PBEsol gives SrSnO3 (strontium stannate) (space group Imma) (-3% isotropic strain within the (001) plane) an energy relative to the unstrained cell of 22.39 meV/atom and a mean in-plane stress, positive in tension of -9.155 GPa.
PET-OMat-S (machine-learned potential) gives La2Au2GeIn (space group P3m1) (+3% [1-100] uniaxial strain) an energy relative to the unstrained cell of 2.993 meV/atom and a uniaxial stress, positive in tension of 1.322 GPa.
PET-OMat-S (machine-learned potential) predicts that Hg4Zn2Se3Te3 (space group Pm) (+3% equibiaxial strain in (100), other strain components zero) has an energy relative to the unstrained cell of 15.02 meV/atom and a mean in-plane stress, positive in tension of 2.381 GPa.
PET-MAD-S 1.6 (machine-learned potential) gives PdPtGe (space group Amm2) (shear strain of +1.8% between the [010] and [001] directions) an energy relative to the unstrained cell of 0.292 meV/atom and a shear stress of 0.360 GPa.
SevenNet-l3i5 (machine-learned potential) predicts that an atomically thin sheet of FeS (iron(II) sulfide) (-0.75% in-plane uniaxial strain perpendicular to the shortest lattice vector) has an energy relative to the unstrained cell of 0.386 meV/atom and a uniaxial stress, positive in tension of -0.514 N/m.
MACE-MPA-0+D3(BJ) (machine-learned potential) gives BiSb3Se2Te3S (space group Cm) (shear strain of +3.6% between the [010] and [100] directions) an energy relative to the unstrained cell of 2.409 meV/atom and a shear stress of 0.713 GPa.
RPBE predicts that NaCuSe (space group P4/nmm) (-2.4% [110] uniaxial strain) has an energy relative to the unstrained cell of 1.448 meV/atom and a uniaxial stress, positive in tension of -0.959 GPa.
SevenNet-l3i5 (machine-learned potential) predicts that rock-salt ScN (space group Fm-3m) (-0.8% uniaxial strain along [110]) has an energy relative to the unstrained cell of 0.800 meV/atom and a uniaxial stress, positive in tension of -2.807 GPa.
PBEsol gives Ge2Si (space group P3m1) (+4.5% isotropic strain within the (0001) plane) an energy relative to the unstrained cell of 45.33 meV/atom and a mean in-plane stress, positive in tension of 6.725 GPa.
PET-OMat-S (machine-learned potential) gives InGaAsSb (space group R3m) (-1% [0001] uniaxial strain) an energy relative to the unstrained cell of 0.701 meV/atom and a uniaxial stress, positive in tension of -0.748 GPa.
MACE-MPA-0+D3(BJ) (machine-learned potential) predicts that InGa6AlN8 (space group P-42m) (+1.2% isotropic strain within the (001) plane) has an energy relative to the unstrained cell of 2.149 meV/atom and a mean in-plane stress, positive in tension of 2.433 GPa.
MACE-MPA-0 (machine-learned potential) gives LaYAl2O6 (space group R32) (-1.2% isotropic strain within the (0001) plane) an energy relative to the unstrained cell of 4.426 meV/atom and a mean in-plane stress, positive in tension of -5.532 GPa.
PET-OMat-S (machine-learned potential) gives VTaO4 (space group Cmmm) (+2.4% uniaxial strain along [001], other dimensions held) an energy relative to the unstrained cell of 8.823 meV/atom and a uniaxial stress, positive in tension of 9.881 GPa.
PBE predicts that MgZnSe2 (space group R3m) (ε = +3% along [0001], all other strain components zero) has an energy relative to the unstrained cell of 6.216 meV/atom and a uniaxial stress, positive in tension of 2.596 GPa.
PBEsol gives GaAl (space group R-3m) (-1% isotropic strain within the (0001) plane) (remark: doubtful: the k-mesh, or the interpolation on it, may be too coarse) an energy relative to the unstrained cell of 1.286 meV/atom and a mean in-plane stress, positive in tension of -0.327 GPa.
WC gives alpha-germanium telluride (space group R3m) (+3% equibiaxial strain in (0001), other strain components zero) an energy relative to the unstrained cell of 17.33 meV/atom and a mean in-plane stress, positive in tension of 3.163 GPa.
PET-OMAD-S (machine-learned potential) gives YSc2InN4 (space group Cm) (ε = +1.5% along [100], all other strain components zero) an energy relative to the unstrained cell of 2.829 meV/atom and a uniaxial stress, positive in tension of 4.875 GPa.
PBE predicts that Ru2Ir2Cu3Al7 (space group P4mm) (-2.4% biaxial strain in the (100) plane) (remark: doubtful) has an energy relative to the unstrained cell of 13.43 meV/atom.
MEAM (force field) gives C14 Laves phase NbFe2 (space group P63/mmc) (+2% biaxial strain in the (0001) plane, other dimensions held) an energy relative to the unstrained cell of 13.69 meV/atom and a mean in-plane stress, positive in tension of 7.639 GPa.
GFN1-xTB (tight binding) gives Si2CN4 (space group Aea2) (-2.4% isotropic strain within the (001) plane) an energy relative to the unstrained cell of 16.35 meV/atom and a mean in-plane stress, positive in tension of -7.498 GPa.
PET-OMAD-S+D3(BJ) (machine-learned potential) gives InAs (indium arsenide) (-0.8% isotropic strain within the (001) plane) an energy relative to the unstrained cell of 0.811 meV/atom and a mean in-plane stress, positive in tension of -0.578 GPa.
PBEsol predicts that In2O3 (space group C2/m) (+0.5% uniaxial strain along [001]) has an energy relative to the unstrained cell of 0.101 meV/atom and a uniaxial stress, positive in tension of 0.589 GPa.
PET-MAD-S 1.6 (machine-learned potential) predicts that Nb4AsP3 (space group Cm) (+0.8% isotropic strain within the (100) plane) has an energy relative to the unstrained cell of 2.091 meV/atom and a mean in-plane stress, positive in tension of 2.455 GPa.
SCAN predicts that ScBi2AlO6 (space group R3) (+2% isotropic strain within the (0001) plane) has an energy relative to the unstrained cell of 9.973 meV/atom and a mean in-plane stress, positive in tension of 6.585 GPa.